First-principles data

According to GGA-PBEsol, TlPbGaCl6 in P3 has an elastic constant C11 of 35.91 GPa, an elastic constant C12 of 17.81 GPa, an elastic constant C13 of -3.46 GPa, an elastic constant C33 of -4.36 GPa and an elastic constant C44 of 2.34 GPa.